First-principles data

r²SCAN+U+rVV10 shifted to the HSE06 gap gives CsW3Cl9 in P-3 a refractive index extrapolated to infinite wavelength of 2.28, a high-frequency dielectric constant of 5.18, a refractive index at a wavelength of 589 nm of 2.52, a birefringence Δn at long wavelengths of 0.057, an optical anisotropy Δn (589 nm) of 0.300 and a direct optical absorption onset E_onset at 1 μm⁻¹ of 1.55 eV.
r²SCAN shifted to the HSE06 gap gives LiAgSb2Se4 in P2/m a refractive index extrapolated to infinite wavelength of 4.20, a high-frequency dielectric constant of 17.7, a refractive index at a wavelength of 589 nm of 5.84, a birefringence Δn at long wavelengths of 0.294, an optical anisotropy Δn (589 nm) of 1.136 and a direct optical absorption onset E_onset at 1 μm⁻¹ of 1.13 eV.